Calculated properties

## Y₅SbTe₄ [#139]
HSE06 results
calculated VBM–CBM gap: 0.00 eV

## BiPtSe [#198]
r²SCAN results
plasma energy ħω_p: 3.43 eV
Fermi-surface rms average of v_F: 4.68 ×10⁵ m/s
electrical resistivity times electron MFP: 21.3 ×10⁻¹⁶ Ω m²

## Tl₄Dy₃YS₈ [#166]
r2SCAN+rVV10 results
remark: 4f levels left out
convex hull distance ΔE_hull: 0.0 meV/atom
ρ: 6.68 g/cm3
spin-orbit-corrected formation energy per atom: -1.703 eV per atom

## BaCrSbO₆ [#149]
r2SCAN+U shifted to the HSE06 gap results
static refractive index n(0): 2.09
high-frequency dielectric constant: 4.35
index of refraction at 589 nm: 2.22
birefringence in the long-wavelength limit: 0.069
refractive-index anisotropy at 589 nm: 0.105
direct optical absorption onset E_onset at 1 μm⁻¹: 2.59 eV

## LaZrGe [I4/mmm]
r²SCAN results
ρ: 6.44 g/cm3

## Sc₆In₂BO [#225]
r²SCAN results
lightness (L*): 79
color coordinate a*: -8
b*: -2
C* (CIELAB color): 8

## eta-Mn₃N₂ [#139]
r²SCAN results
11 component of the elastic stiffness tensor in Voigt notation: 285 GPa
12 component of the elastic stiffness tensor in Voigt notation: 47.9 GPa
13 component of the elastic stiffness tensor in Voigt notation: 56.5 GPa
33 component of the elastic stiffness tensor in Voigt notation: 361 GPa
44 component of the elastic stiffness tensor in Voigt notation: 70.2 GPa
66 component of the elastic stiffness tensor in Voigt notation: 86.0 GPa

## NaTl₂VBr₆ [#148]
r2SCAN+U+rVV10 results
atomic volume: 29.6 Å3/atom

## LaAuBi [#166]
r2SCAN+rVV10 results
lightness (L*): 71
color coordinate a*: 0.00
b*: -5
C* (CIELAB color): 5

## K₂La₂USe₆ [#12]
r2SCAN+rVV10 results
K 3p electron count per atom (filled states): 6.0
centroid of the occupied K 3p PDOS (E_VBM = 0): -13.74 eV
La 5d electron count per atom (filled states): 1.7
La 4f electron count per atom (filled states): 0.2
centroid of the occupied La 4f PDOS (E_VBM = 0): -1.55 eV
U 6d electron count per atom (filled states): 2.3

## Rb₄Al₂S₅ [#33]
HSE06 results
calculated lowest direct bandgap: 4.31 eV
calculated E_g^SOC: 4.26 eV

## LaNiP [#194]
r²SCAN results
optical dielectric constant (real part, 633 nm): 6.6
imaginary part of the dielectric constant at a wavelength of 633 nm: 15

## Na3Sc2RuO6 [C2/m]
HSE06 results
calculated VBM–CBM gap: 2.12 eV

## MnPt₆In [#225]
r²SCAN results
maximum spin moment within an atomic sphere: 4.19 μB

## AlSnS₂ [#166]
r²SCAN results
lightness (L*): 72
color coordinate a*: -3
b*: 12
C* (CIELAB color): 12

## C₆H₁₀O₃ [#145]
r2SCAN + SOC results
electronic band gap at the r2SCAN+SOC level: 5.01 eV